DFT results

## rutile SnO2 (P42/mnm), Ta on Sn's site next to a vacancy of Sn, in the lowest form on its migration path
DFT (PBEsol) results
remark: not checked against measurements
lowest principal value of the elastic dipole tensor for q = -3, EF = E_VBM (positive = expansive): 3.6 eV
median eigenvalue of Pij for q = -3 and EF = Ev (positive = lattice expansion): 8.4 eV
maximum eigenvalue of the elastic dipole tensor Pij for q = -3 and EF = E_VBM (positive = expansive): 9.4 eV

## diamond cubic silicon (#227), tellurium–nitrogen defect pair (Te_Si–N_i), energetically preferred configuration in each charge state
hybrid DFT (HSE06) results
lowest principal value of the elastic dipole tensor for q = +1, EF = E_VBM (positive = expansive): 8.3 eV
median eigenvalue of Pij for q = +1 and EF = Ev (positive = lattice expansion): 8.7 eV
maximum eigenvalue of the elastic dipole tensor Pij for q = +1 and EF = E_VBM (positive = expansive): 22.9 eV

## α-quartz silica (#154), sulfur–sodium defect pair (S_O–Na_i), energetically preferred configuration in each charge state
DD-r2SCAN results
remark: the supercell may bias an open shell's anisotropy; not checked against measurements
minimum principal component of the elastic dipole tensor for q = 0 (positive = expansive): 2.3 eV
middle principal value of the elastic dipole tensor Pij at q = 0 (positive = expands the crystal): 10.5 eV
largest principal value of the elastic dipole tensor in charge state 0 (positive for lattice expansion): 15.2 eV

## wurtzite ZnO (P63mc), Li on Zn's site next to Na on Zn's site, in its lowest form at each charge
DFT (r2SCAN) results
remark: the pair may not be bound; not checked against measurements
lowest principal value of the elastic dipole tensor for q = -2, EF = E_VBM (positive = expansive): 0.5 eV
median eigenvalue of Pij for q = -2 and EF = Ev (positive = lattice expansion): 0.9 eV
maximum eigenvalue of the elastic dipole tensor Pij for q = -2 and EF = E_VBM (positive = expansive): 0.9 eV

## m-hafnium oxide, strontium–tantalum defect pair (Sr_Hf–Ta_Hf), energetically preferred configuration in each charge state
DFT (r2SCAN) results
remark: not checked against measurements
lowest principal value of the elastic dipole tensor for q = -1, EF = E_VBM (positive = expansive): 7.8 eV
median eigenvalue of Pij for q = -1 and EF = Ev (positive = lattice expansion): 13.2 eV
maximum eigenvalue of the elastic dipole tensor Pij for q = -1 and EF = E_VBM (positive = expansive): 19.2 eV

## 4H-silicon carbide, gallium–gallium defect pair (Ga_Si–Ga_Si), energetically preferred configuration in each charge state
DD-r2SCAN results
remark: the pair may not be bound; not checked against measurements
lowest principal value of the elastic dipole tensor for q = -2, EF = E_VBM (positive = expansive): 10.5 eV
median eigenvalue of Pij for q = -2 and EF = Ev (positive = lattice expansion): 11.2 eV
maximum eigenvalue of the elastic dipole tensor Pij for q = -2 and EF = E_VBM (positive = expansive): 19.2 eV

## wurtzite gallium nitride (#186), boron–cadmium defect pair (B_Ga–Cd_Ga), energetically preferred configuration in each charge state
hybrid DFT (HSE06) results
remark: not checked against measurements
minimum principal component of the elastic dipole tensor for q = 0 (positive = expansive): -8.1 eV
middle principal value of the elastic dipole tensor Pij at q = 0 (positive = expands the crystal): -5.2 eV
largest principal value of the elastic dipole tensor in charge state 0 (positive for lattice expansion): -3.5 eV

## α-alumina (#167), magnesium–nitrogen defect pair (Mg_Al–N_O), energetically preferred configuration in each charge state
DD-r2SCAN results
remark: the supercell may bias an open shell's anisotropy; not checked against measurements
minimum principal component of the elastic dipole tensor for q = 0 (positive = expansive): 8.7 eV
middle principal value of the elastic dipole tensor Pij at q = 0 (positive = expands the crystal): 10.9 eV
largest principal value of the elastic dipole tensor in charge state 0 (positive for lattice expansion): 18.0 eV

## CuAu-type InGaAs2, sulfur interstitial (S_i), alloy with ordered site occupancies, in the most stable geometry found along its diffusion pathway
hybrid DFT (HSE06) results
remark: a rival form or path lies close; not checked against measurements
minimum principal component of the elastic dipole tensor for q = 0 (positive = expansive): 3.1 eV
middle principal value of the elastic dipole tensor Pij at q = 0 (positive = expands the crystal): 5.5 eV
largest principal value of the elastic dipole tensor in charge state 0 (positive for lattice expansion): 17.3 eV

## β-silicon nitride (#176), aluminum–carbon defect pair (Al_Si–C_N), energetically preferred configuration in each charge state
hybrid DFT (HSE06) results
remark: not checked against measurements
minimum principal component of the elastic dipole tensor for q = 0 (positive = expansive): -4.5 eV
middle principal value of the elastic dipole tensor Pij at q = 0 (positive = expands the crystal): 12.7 eV
largest principal value of the elastic dipole tensor in charge state 0 (positive for lattice expansion): 15.9 eV

## wurtzite aluminum nitride (#186), beryllium–zinc defect pair (Be_Al–Zn_Al), energetically preferred configuration in each charge state
hybrid DFT (HSE06) results
remark: not checked against measurements
lowest principal value of the elastic dipole tensor for q = -1, EF = E_VBM (positive = expansive): -7.5 eV
median eigenvalue of Pij for q = -1 and EF = Ev (positive = lattice expansion): 4.4 eV
maximum eigenvalue of the elastic dipole tensor Pij for q = -1 and EF = E_VBM (positive = expansive): 4.7 eV

## zinc-blende gallium arsenide (#216), copper–selenium defect pair (Cu_Ga–Se_As), energetically preferred configuration in each charge state
hybrid DFT (HSE06) results
lowest principal value of the elastic dipole tensor for q = -1, EF = E_VBM (positive = expansive): -1.7 eV
median eigenvalue of Pij for q = -1 and EF = Ev (positive = lattice expansion): -1.1 eV
maximum eigenvalue of the elastic dipole tensor Pij for q = -1 and EF = E_VBM (positive = expansive): -1.1 eV

## MgO (Fm-3m), Ga on Mg's site next to Na on Mg's site, in its lowest form at each charge
hybrid DFT (HSE06) results
remark: not checked against measurements
minimum principal component of the elastic dipole tensor for q = 0 (positive = expansive): 2.6 eV
middle principal value of the elastic dipole tensor Pij at q = 0 (positive = expands the crystal): 3.9 eV
largest principal value of the elastic dipole tensor in charge state 0 (positive for lattice expansion): 4.0 eV

## germanium-I, bismuth–indium defect pair (Bi_Ge–In_Ge), energetically preferred configuration in each charge state
DFT (r2SCAN) results
minimum principal component of the elastic dipole tensor for q = 0 (positive = expansive): 11.4 eV
middle principal value of the elastic dipole tensor Pij at q = 0 (positive = expands the crystal): 12.6 eV
largest principal value of the elastic dipole tensor in charge state 0 (positive for lattice expansion): 12.6 eV

## zinc-blende InP (F-43m), Be on In's site next to P on In's site, in its lowest form at each charge
DFT (r2SCAN) results
lowest principal value of the elastic dipole tensor for q = -1, EF = E_VBM (positive = expansive): -19.9 eV
median eigenvalue of Pij for q = -1 and EF = Ev (positive = lattice expansion): -18.8 eV
maximum eigenvalue of the elastic dipole tensor Pij for q = -1 and EF = E_VBM (positive = expansive): -3.5 eV

## wurtzite beryllium oxide (#186), nickel–vacancy defect pair (Ni_Be–Vac_Be), minimum-energy geometry along the jump path
hybrid DFT (HSE06) results
remark: a rival form or path lies close; the supercell may bias an open shell's anisotropy; not checked against measurements
lowest principal value of the elastic dipole tensor for q = -2, EF = E_VBM (positive = expansive): 11.0 eV
median eigenvalue of Pij for q = -2 and EF = Ev (positive = lattice expansion): 14.7 eV
maximum eigenvalue of the elastic dipole tensor Pij for q = -2 and EF = E_VBM (positive = expansive): 26.5 eV

## sinoite (disilicon dinitride oxide), zirconium interstitial (Zr_i), minimum-energy geometry along the jump path
DFT (PBEsol) results
remark: the supercell may bias an open shell's anisotropy; not checked against measurements
lowest principal value of the elastic dipole tensor for q = +2, EF = E_VBM (positive = expansive): -7.8 eV
median eigenvalue of Pij for q = +2 and EF = Ev (positive = lattice expansion): -2.4 eV
maximum eigenvalue of the elastic dipole tensor Pij for q = +2 and EF = E_VBM (positive = expansive): 3.8 eV